{"formula": "diamond cubic Si", "case": "boron–vacancy pair (v_{Si}–B_{Si}), charge 0, spin 1/2, about Cs symmetry, nucleus: Si with 3 Si at 2.37 to 2.47 Å, 3.7 Å from the atom with the most spin, mean of 2 alike", "xc": "PBEsol on HSE06 geometries", "site spin magnetisation (Voronoi-cell integration) [electrons]": 0.043}
{"formula": "4H-SiC", "sg": "P63mc", "case": "vacancy of C next to a vacancy of C, 4H polytype, charge -1, spin 1/2, on the quasi-cubic site of C and the quasi-cubic site of C, about C1 symmetry, nucleus: Si with 2 C at 2.14 to 2.16 Å and 3 Si at 2.33 to 2.45 Å, 3.91 Å from the atom with the most spin", "xc": "r²SCAN on HSE06 geometries", "site spin magnetisation (Voronoi-cell integration) [electrons]": 0.026}